DFT results

crystal	symmetry	case	functional	remark	theoretical energy band gap [eV]	experiment
VRuNi<sub>2</sub>	#123	-	DFT-HSE06	-	0.0	-
ScAu<sub>4</sub>Zn	#2	-	optB88-vdW	-	0.0	-
Ti<sub>4</sub>N<sub>3</sub>	#139	-	DFT-HSE06	-	0.0	-
Hf<sub>2</sub>ZrMoSe<sub>8</sub>	#12	-	rVV10	not the ground state	0.0	-
alpha-germanium telluride	-	+1.8% shear deformation between [11-20] and [1-100]	DFT-HSE06	-	0.6	unstrained GeTe (R3m): optical gap = 0.8 eV (crystalline, approximate absorption edge, probably Burstein-shifted above the true gap)
BaPb<sub>2</sub>V<sub>6</sub>O<sub>18</sub>	#5	-	HISS	-	4.7	-
Ba<sub>2</sub>SrSeO<sub>6</sub>	#225	-	DFT-PBEsol	doubtful	2.7	-
tantalum pentoxide	#65	under biaxial strain of +1.6% in the (010) plane	DFT-PBEsol	-	2.0	unstrained Ta2O5 (phase not stated): band gap = 3.9 eV